Calculated properties

α-cristobalite SiO2(101) surface with 4.9 single silanol groups per nm², band of the antisymmetric Si-O stretch of O bonded to C and Si (mixed with the skeletal bend at Si bonded to C and three O; 2 modes per cell) at the reacting site after the step O-H* + Si(nPr)(OMe)3 → O-Si(nPr)(OMe)2* + MeOH, A_cell = 1.6 nm² by DFT (PBEsol) (remark: the product may have lower forms) => avg. bond length (stretching bonds) 1.656 Å